With HSE06 hybrid DFT, we obtain for a Cu1 Ge2 Sr1 Zn1(100) slab [#129] (4.3 Å thick film) (remark: doubtful: it includes the strain energy of another functional's geometry) a surface energy σ of 0.77 J/m2. With HSE06 hybrid DFT, we obtain for a Cd2 Mg1 S3(010) slab [#36] (3.5 Å thick film) a surface energy σ of 0.33 J/m2. Calculations on the (10-10) surface of WCr2 [P63/mmc] (12.4 Å film) with HISS (remark: doubtful: it includes the strain energy of another functional's geometry) yield a surface energy σ of 3.61 J/m2. With DFT (PBEsol), we obtain for a Co5 Fe3(11-20) slab [#156] (4.9 Å thick film) a surface energy σ of 2.87 J/m2. Calculations on a Cu4 Ni1(101) slab [#139] (5.0 Å thick film) with EAM (force field) yield a surface energy σ of 2.40 J/m2. Calculations on the (110) surface of antifluorite Li2S [Fm-3m] (22.1 Å film) with DFT (PBEsol) yield a surface energy σ of 0.58 J/m2. Calculations on a Cu1 H6 Ir1 K2(11-20) slab [#164] (5.6 Å thick film) with r2SCAN meta-GGA yield a surface energy σ of 0.34 J/m2. With r²SCAN+rVV10, we obtain for an Al5 Mn1(10-10) slab [#189] (16.2 Å thick film) a surface energy σ of 1.59 J/m2.